Within r2SCAN, SrRh₂B₂N in No. 139 is found to have an interband ε2 at 3 eV of 12 and an interband ε2 at 5 eV of 5.7. Ba3Fe2O7 in I4/mmm was studied in r²SCAN+U, where its interband ε2 at 0.5 eV equals 6.9, its interband ε2 at 0.75 eV equals 11, its interband ε2 at 1 eV equals 7.0, its interband ε2 at 1.25 eV equals 5.1, its interband ε2 at 1.5 eV equals 5.3 and its interband ε2 at 2 eV equals 3.0. Y₃MgIr₂ in No. 123 was studied in r2SCAN, where its interband ε2 at 3 eV equals 9.5 and its interband ε2 at 5 eV equals 10. NbIrZn₂ in No. 59 was studied in r2SCAN, where its interband ε2 at 3 eV equals 18 and its interband ε2 at 5 eV equals 13.